Calculated properties

r²SCAN gives Bi<sub>Si</sub> in beta-Si<sub>3</sub>N<sub>4</sub> [P6<sub>3</sub>/m] a distance from the Bi atom to its nearest neighbour, N (charge 0) of 2.15 Å, a displacement of the Bi atom from the lattice site (charge 0) of 1.89 Å, a distance from the Bi atom to its nearest neighbour, N (charge -1) of 2.15 Å, a displacement of the Bi atom from the lattice site (charge -1) of 1.86 Å, a distance from the Bi atom to its nearest neighbour, N (charge -2) of 2.19 Å and a displacement of the Bi atom from the lattice site (charge -2) of 2.03 Å.